Calculated properties

Within r2SCAN meta-GGA, MgAu4Zn2Al in R-3m, No. 166 is found to have a cell length a of 4.503 angstrom and a c-axis length of 22.07 angstrom. Within GGA-PBEsol, TiGe2 in Pnma, No. 62 is found to have a D(E) averaged from about 0.4 eV below to about 0.4 eV above E_F of 0.355 states/eV per atom. The point defect K_Sr in SrCa2Cu2 in P4/mbm, No. 127 (substitution level 1/6) was studied in r²SCAN+D4, where its D(E) averaged from about 0.4 eV below to about 0.4 eV above E_F equals 0.668 states/eV per atom. Within GGA-PBEsol, In3Sn in P4/mmm, No. 123 (remark: doubtful: the cells may differ in a second way, such as a distortion that only some of them made, so their differences needn't come from the stated change) is found to have a cell length a of 4.780 angstrom and a c-axis length of 4.527 angstrom. NbSe2 in P63/mmc, No. 194 was studied in optB88-vdW, where its D(E) averaged from about 0.4 eV below to about 0.4 eV above E_F equals 0.638 states/eV per atom. Within r²SCAN+rVV10, a neutral Br vacancy in Tl2MnCl2Br4 in I4/mmm (36-atom cell, from the pure elements) is found to have a defect formation energy of 0.8 eV. MoPt3Ni3 in P63/m, No. 176 was studied in r2SCAN meta-GGA, where its D(E) averaged from about 0.4 eV below to about 0.4 eV above E_F equals 0.929 states/eV per atom. Ag4Zn4AlGa3Te12 in P1 was studied in HSE06 hybrid DFT, where its electron effective mass m* equals 0.12 m0. A neutral Bi vacancy in BaMgBiH in P3m1 (32-atom cell, from the pure elements) was studied in HSE06 hybrid DFT (remark: doubtful: it includes the strain energy of another functional's geometry), where its defect formation energy equals 3.1 eV. Within DD-r²SCANH, Cd8Se5Te3 in P3m1 is found to have a calculated maximum gap around the Fermi energy of 1.280 eV and a calculated energy of the lowest unoccupied state relative to the highest occupied state of 1.280 eV. The (100) face of CsAgBr2 in P4/nmm, No. 129 (10.4 Å thin film) was studied in r2SCAN meta-GGA, where its valence band maximum below the vacuum level equals 5.6 eV. The (11-20) face of SrMgAg2Zn2 in P-3m1, No. 164 (9.0 Å thin film) was studied in r2SCAN meta-GGA, where its workfunction equals 3.6 eV. The point defect V_Al[0] (13-fold site) in YMn2Al5 in I4/mmm, No. 139 (calculated in a cell of 32 atoms) was studied in HSE06 hybrid DFT, where its D(E) averaged from about 0.4 eV below to about 0.4 eV above E_F equals 0.346 states/eV per atom, its spin polarisation of the electronic states near the Fermi level equals -30.45 %, its total spin moment m_s of the cell equals 28.33 μ_B and its largest local magnetic moment (spin contribution) equals 3.943 μ_B. Within BEEF-vdW, a neutral Ar interstitial in Sr2MgIn7 in P-4m2 (30-atom cell, from the pure elements) (remark: doubtful: it includes the strain energy of another functional's geometry) is found to have a defect formation energy of 3.2 eV. The point defect Au_Ag in MgAgSn in I4/mmm, No. 139 (substitution level 1/10) was studied in r2SCAN meta-GGA, where its cell length a equals 3.241 angstrom, its c-axis length equals 24.66 angstrom, its average nearest-neighbor distance at the 8-coordinate dopant site equals 2.815 angstrom and its relative variation of the volume per atom equals 0.082 %. Within DFT-LDA, Co substituting for Ir in NbIr3 in Pm-3m (8.33% Co) is found to have a D(E) averaged from about 0.4 eV below to about 0.4 eV above E_F of 0.496 states/eV per atom.